Calculated properties

amorphous InGaZnO4 cooled from the melt at 270 K/ps, O atom (bonded to 1 Ga and 2 Zn at 1.91 to 2.01 Å), defect-free, quenched sample 6 by HSE06 on r2SCAN geometries (remark: such values missed their lab check; a learned potential made the glass; the sign means little, as η is near 1) => C_Q(¹⁷O) -3.11 MHz